| crystal | space group | functional | bulk elastic modulus [GPa] |
|---|---|---|---|
| Ru2V5 | #12 | r2SCAN | 245 |
| Zr6NbZn5 | Immm | r2SCAN | 112 |
| Ti6SiBi2 | P-62m | r2SCAN | 107 |
| Ti5Sc | #189 | r2SCAN | 87 |
| NbO(AsO4) | Pnma | r2SCAN | 117 |
| Zn2LaSb2 | #164 | r2SCAN+rVV10 | 61 |
| GaPt4La | #187 | r2SCAN | 173 |
| Zr2MoAu | P4/mmm | r2SCAN | 148 |